* Mg4PrLa (P4/nmm): r²SCAN atomic volume 27.6 Å^3/atom
* silver antimonate (Fd-3m): r²SCAN mass per unit volume 6.78 g cm⁻³, decomposition energy ΔEd (compound minus competing phases) -54 meV atom⁻¹, cohesive energy 3.94 eV atom⁻¹
* In2Rb4O3 (C2/m): HSE06 calculated band gap 1.40 eV
* zinc(II) oxide (R3m): HSE06 total magnetic moment per atom 0.00 μ_B/atom; vs experiment: ZnO (P63mc): saturation moment per atom = 0.0045 μB (298 K, defect-induced magnetism, 480 nm thick film, maximum versus thickness; bulk is diamagnetic, SQUID magnetometry)
* CoAl3O6 (Pc), (100) surface, no spin: r²SCAN specific surface energy 1.97 J/m²
* ScCs3ICl5 (C2/c): HSE06 calculated Eg^dir 4.34 eV
* TiW2Os3N2 (P-3m1): r²SCAN total magnetic moment per atom 0.00 μ_B/atom
* SiGe on Ge at −0.6% strain: PBEsol unsigned barrier strain 1.56 %
* SnS–35% SnSe solid solution with 10^19.2 cm⁻³ Na doping, grown at 200 °C (anion share 1): our DFT code (r2SCAN) (remark: an upper limit) log10 of the compensating charge density in cm⁻³ 12
* LaIr2P (P6222): r²SCAN atomic volume 18.8 Å^3/atom
* Cd4Pt4Si (Cmmm): r²SCAN atomic volume 17.4 Å^3/atom
* CdTl2O2Cl4 (C2/m): r2SCAN+rVV10 formation energy per atom -1.05 eV atom⁻¹
* sample of ZnTe grown at 475 °C (anion share 0.45) with 10^15.87 Na and 10^16 Cl dopant atoms per cubic centimeter: our DFT code (r2SCAN) log10 hole carrier concentration (cm-3) 16.48, acceptor ionization energy EA 0.0447 eV, supersaturation in energy terms 0.352 eV
* C–Ge pair in GaN: VASP (PBE+U) transition level referenced to the VBM 0.2696 eV, common logarithm of the hole capture coefficient Ch -6.42 cm³/s, DLTS T_max 128 K, luminescence photon energy 2.67 eV
* Y2Ba3O5Se (Pmm2): r²SCAN formation energy per atom -3.19 eV atom⁻¹
* AcAlN2 (Cmce), (021) surface: r2SCAN+rVV10 specific surface energy 1.59 J/m²
* GaInP2 with a dopant density of 3 × 10¹⁶ cm⁻³ over a thickness of 0.95 µm: PBEsol energy above the parent binary compounds 24.3 meV atom⁻¹
* mazorite (tribarium phosphate): DD-r2SCANH with spin-orbit coupling DD-r2SCANH minimum direct gap minus fundamental gap 0.04 eV
* AsTeI (P21/m): HSE06 calculated Eg^dir 1.34 eV
* CaBeZnAs2 (P-3m1): HSE06 calculated band gap 1.18 eV
* BN: monolayer hexagonal BN with 2 N removed, structure d1e3d1: our DFT code (PBEsol) energy change from the start 1.19 eV
* CaLuPt (I4/mmm): r²SCAN formation energy per atom -0.86 eV atom⁻¹
* CsBa2Br3Cl2 (P21/c): r2SCAN+rVV10 atomic volume 34.7 Å^3/atom
* WS2 with Nb impurities at 10^20.3 cm⁻³, grown at 1100 °C under conditions corresponding to 1 on a scale from anion-poor (0) to anion-rich (1): our DFT code (r2SCAN) (remark: in holes, at the solubility limit) log10 of the maximum achievable doping in cm⁻³ 20.70